DFT results

M-phase (P21/c) Hf0.5Zr0.5O2 (010) film with 6 layers of metal ions and vacuum on both sides, alternating Hf/Zr planes, (2×1) surface cell, no adsorbates by r2SCAN+rVV10 (remark: not checked against measurements) => average bond length d_avg in cation layer 1 from the surface (mean of both sides of the slab) 2.084 Å, average bond length d_avg in cation layer 2 from the surface (mean of both sides of the slab) 2.136 Å, average bond length d_avg in cation layer 3 from the surface (mean of both sides of the slab) 2.127 Å
freestanding HfO2 membrane with (111) faces and 5 cation layers, derived from the polar oIII polymorph (Pca2_1), slab at -1.5% equibiaxial strain, polar axis along [001], coverage of 1 OH⁻ (positive face) and 1 H⁺ (negative face) per 44 Å² by r2SCAN+rVV10 (remark: not checked against measurements) => mean cation–anion bond length in cation layer 1 (numbered from the positively polarized face) 2.125 Å, mean cation–anion bond length in cation layer 2 (numbered from the positively polarized face) 2.120 Å, mean cation–anion bond length in cation layer 3 (numbered from the positively polarized face) 2.120 Å, mean cation–anion bond length in cation layer 4 (numbered from the positively polarized face) 2.120 Å, mean cation–anion bond length in cation layer 5 (numbered from the positively polarized face) 2.099 Å
vacuum-separated ZrO2 (111) slab containing 4 cation planes and constructed from the nonpolar orthorhombic structure (space group Pbcn), clean slab, indexed to a 5.0 × 5.6 × 5.2 Å bulk cell by r2SCAN+rVV10 (remark: not checked against measurements; the Pbcn crystal isn't quite a minimum; it may have no barrier to the lower form; only metastable) => average bond length d_avg in cation layer 1 from the surface (mean of both sides of the slab) 2.066 Å, average bond length d_avg in cation layer 2 from the surface (mean of both sides of the slab) 2.095 Å
8-cation-layer unsupported (112) slab of anatase TiO2 (space group I41/amd), no adsorbates by r2SCAN+rVV10 (remark: not checked against measurements) => average bond length d_avg in cation layer 1 from the surface (mean of both sides of the slab) 1.855 Å, average bond length d_avg in cation layer 2 from the surface (mean of both sides of the slab) 1.938 Å, average bond length d_avg in cation layer 3 from the surface (mean of both sides of the slab) 1.944 Å, average bond length d_avg in cation layer 4 from the surface (mean of both sides of the slab) 1.944 Å
a free-standing (11-20) film of 10 cation layers cut from wurtzite (P63mc) ZnO, with 1 H2O taken up on each face per 29 Å² cell by r2SCAN+rVV10 (remark: not checked against measurements) => average bond length d_avg in cation layer 1 from the surface (mean of both sides of the slab) 1.944 Å, average bond length d_avg in cation layer 2 from the surface (mean of both sides of the slab) 1.974 Å, average bond length d_avg in cation layer 3 from the surface (mean of both sides of the slab) 1.970 Å, average bond length d_avg in cation layer 4 from the surface (mean of both sides of the slab) 1.969 Å, average bond length d_avg in cation layer 5 from the surface (mean of both sides of the slab) 1.969 Å
wurtzite AlN (0001) slab model (space group P63mc, 6 cation layers, no substrate), OH⁻/H⁺ adsorbed on the positive/negative polar surface, 2 of each per 2×2 supercell of area 33 Å² by r2SCAN+rVV10 (remark: not checked against measurements) => mean cation–anion bond length in cation layer 1 (numbered from the positively polarized face) 1.915 Å, mean cation–anion bond length in cation layer 2 (numbered from the positively polarized face) 1.870 Å, mean cation–anion bond length in cation layer 3 (numbered from the positively polarized face) 1.874 Å, mean cation–anion bond length in cation layer 4 (numbered from the positively polarized face) 1.874 Å, mean cation–anion bond length in cation layer 5 (numbered from the positively polarized face) 1.873 Å, mean cation–anion bond length in cation layer 6 (numbered from the positively polarized face) 1.861 Å
unsupported (-201) thin film of β-phase (C2/m) Ga2O3 with a thickness of 6 cation layers, Miller indices referred to a 12.2 × 3.0 × 5.8 Å cell, under -2% biaxial strain, clean surfaces by r2SCAN+rVV10 (remark: not checked against measurements) => average bond length d_avg in cation layer 1 from the surface (mean of both sides of the slab) 1.898 Å, average bond length d_avg in cation layer 2 from the surface (mean of both sides of the slab) 1.916 Å, average bond length d_avg in cation layer 3 from the surface (mean of both sides of the slab) 1.917 Å
a free-standing (11-20) film of 6 cation layers cut from α (corundum, R-3c) Al2O3, indexed on a 4.8 × 4.8 × 13.0 Å cell, with 2 HCl taken up on each face per 36 Å² cell by r2SCAN+rVV10 (remark: not checked against measurements) => average bond length d_avg in cation layer 1 from the surface (mean of both sides of the slab) 1.918 Å, average bond length d_avg in cation layer 2 from the surface (mean of both sides of the slab) 1.897 Å, average bond length d_avg in cation layer 3 from the surface (mean of both sides of the slab) 1.899 Å